Compound & Space group & Case & Functional & Result \\
\hline
Cd4SnSe5 & I4/mmm & - & hybrid DFT (HSE06) & density of states within about 0.2 eV of the Fermi level 0.091 states/eV per atom \\
(1 1 0)-oriented monoclinic V$_{6}$C$_{5}$ surface & C2/m & thickness t = 12.5 Å & DFT-PBEsol & density of states within about 0.2 eV of the Fermi level 0.597 states/eV per atom \\
(0 0 1)-oriented tetragonal LaIr$_{4}$Ge$_{6}$ surface & I$\bar{4}$2m & thickness t = 8.9 Å & MVS & density of states within about 0.2 eV of the Fermi level 0.340 states/eV per atom \\
Hf2Zr3C2N3 & I4/mmm & (110) surface, 6.9 Å film & DFT (r2SCAN) & density of states within about 0.2 eV of the Fermi level 0.217 states/eV per atom \\
(1 1 0)-oriented monoclinic Cs$_{2}$TaBr$_{2}$I$_{4}$ surface & C2/m & thickness t = 6.4 Å & hybrid DFT (HSE06) & density of states within about 0.2 eV of the Fermi level 0.437 states/eV per atom \\
Nb$_{4}$W$_{3}$ & - & (0001)-oriented film, ~13 Å thick ({111} of the parent cubic lattice), outermost W replaced by V & DFT (r2SCAN) & density of states within about 0.2 eV of the Fermi level 0.712 states/eV per atom; spin polarisation near the Fermi level 5.04 %; largest spin moment on one atom 2.035 μB \\
La3P2S & P-3m1 & (11-20) surface, 8.4 Å film & DFT (r2SCAN) & density of states within about 0.2 eV of the Fermi level 0.436 states/eV per atom \\
tetragonal Sc$_{3}$Ru$_{2}$Al & P4/mmm & - & HLE17 & density of states within about 0.2 eV of the Fermi level 0.537 states/eV per atom \\